DFT results

Calculations on the transition state of the gas-phase silylation WH2Cp2 + SiH4 → WH2(SiH3)Cp + CpH (singlet path, step 2 of 2) with ωB97X-D3(BJ) yield a tungsten–carbon distance for the bond that the reaction cleaves of 2.18 angstrom, a W-C MBO (bond broken on reaction) of 1.83, a hydrogen–silicon distance for the bond that the reaction cleaves of 2.24 angstrom, a H-Si MBO (bond broken on reaction) of 0.16, a W-Si internuclear distance for the bond formed in going from reactants to products of 2.50 angstrom and a Mayer bond order for the tungsten–silicon bond established in the course of the reaction of 0.92. With PBE0-D3(BJ), we obtain for gaseous W(tBu)Cl5 a W-C bond length (central atom to ligand) of 2.220 angstrom, a shortest W-Cl bond in the coordination sphere of the central atom of 2.264 angstrom, a d_max(W-Cl), center to ligand of 2.351 angstrom, an IAO partial charge of the central W atom of 1.34 e and a q(W) of the central atom from Bader analysis of 2.42 e. Calculations on the gas-phase protolysis WH2Cp2 + HI → WH2CpI + CpH with ωB97X-D3(BJ) yield a W–C interatomic distance for the bond that reacts in the first reactant of 2.22 angstrom, a BO_Mayer(W–C) of the reacting bond in reactant 1 of 2.46, a first reactant's Hirshfeld charge on tungsten of 0.17 e, a H–I interatomic distance for the bond undergoing reaction in the second reactant of 1.61 angstrom and a BO_Mayer(H–I) of the reacting bond in reactant 2 of 0.99. Calculations on the transition state of the gas-phase ligand exchange WH2Cp2 + AlCl3 → WH2CpCl + AlCpCl2 (singlet pathway, elementary step 1 of 2) with ωB97X-D3(BJ) yield a tungsten–carbon distance for the bond that the reaction cleaves of 2.20 angstrom, a W-C MBO (bond broken on reaction) of 2.42, an aluminum–chlorine distance for the bond that the reaction cleaves of 2.17 angstrom, an Al-Cl MBO (bond broken on reaction) of 0.88, a W-Cl internuclear distance for the bond formed in going from reactants to products of 3.04 angstrom and a Mayer bond order for the tungsten–chlorine bond established in the course of the reaction of 0.30.